First-principles data

Q: What does transition-state theory on rev-vdW-DF2//r²SCAN+rVV10 give for (cyclopentadienyl)trimethoxohafnium adsorbed on a full inhibitor layer of acetic acid (bound by AcOH + NH2* → C2H3O2* + NH3; 4.3 per nm²), less one molecule per cell, on a-Si3N4 with 4.3 NH2/nm² and 4.3 NH/nm² (surface cell area 1.16 nm²) (remark: not checked against measurements; one patch of a glass that a learned potential made; the slab has a lower form; with estimated vibrations)?
A: The Arrhenius E_a for molecular desorption at 250 °C is 0.74 eV, the log10(k_des/s⁻¹) for molecular desorption at 150 °C is 9.5, the log10(k_des/s⁻¹) for molecular desorption at 250 °C is 11.2 and the log10(k_des/s⁻¹) for molecular desorption at 350 °C is 12.3.

Task: estimate the transition-state theory on rev-vdW-DF2//r²SCAN+rVV10 result for WCl5 adsorbed on a full inhibitor layer of acetic acid (bound by AcOH + OH* → C2H3O2* + H2O; 3.4 per nm²) on non-crystalline SiO2 with 4.1 surface OH groups per square nanometer (surface cell area 1.45 nm²) (remark: not checked against measurements; one patch of a glass that a learned potential made; the slab has a lower form; with estimated vibrations).
Answer: Arrhenius E_a for molecular desorption at 400 °C 1.00 eV, log10(k_des/s⁻¹) for molecular desorption at 250 °C 7.6, log10(k_des/s⁻¹) for molecular desorption at 400 °C 9.8 and log10(k_des/s⁻¹) for molecular desorption at 550 °C 11.1